Crystal; Space group; System; Theory; Remark; Result
Cu2 Hf1 Mn1 S4; I4̄2m; +2% isotropic strain within the (010) plane; DFT-PBEsol; -; electron effective mass 1.05 electron masses
Ag3 In1 Sb2; Cmcm; -; PET-OMAD-S (machine-learned potential); -; volume 23 Å³ per atom
Cr1 Mo4 Si3; I4/mcm; -; MACE-MPA-0 (machine-learned potential); -; "shear modulus (Hill average) 106.6 GPa; Young's modulus (Hill average) 281.9 GPa; elastic constant C11 420.8 GPa; elastic constant C12 198.4 GPa; elastic constant C13 178.0 GPa; elastic constant C33 422.6 GPa"
Ge3 La4 Se3 Y2; Cm; -; PET-OMAD-S (machine-learned potential); -; lowest optical phonon at the zone centre (negative if imaginary) 67.89 cm⁻¹
VS2; P-6m2; on the lattice of MoS2; r2SCAN+D3(BJ); -; "density of states within about 0.2 eV of the Fermi level 0.133 states/eV per atom; spin polarisation near the Fermi level -65.89 %; largest spin moment on one atom 1.029 μB"
RuCoPbO6; P312; -; DFT-HSE06; -; magnetic moment 0.1 μB per atom
Ca3 N8 Na1 Ta4; R3̄m; uniaxial strain ∥ [112̄0]: -0.75%; PET-OMat-S (machine-learned potential); -; volume 12 Å³ per atom
Cs1 I6 Ta1; C2/m; -; mBEEF; -; volume 52 Å³ per atom
Al1 Cu4; I4/m; -; LAK; -; density of states within about 0.2 eV of the Fermi level 0.283 states/eV per atom
Sn2Ta2SSe7; P3m1; +1.6% biaxial strain in the (0001) plane; LAK; -; density of states within about 0.4 eV of the Fermi level 0.349 states/eV per atom
Ga2 S2 Te1; I4₁md; -; EV93; doubtful; electron effective mass 0.51 electron masses
Co6 Ir1 Ni5; Cmmm; -; DFT-HSE06; doubtful: it includes the strain energy of another functional's geometry; formation energy -0.1 eV per atom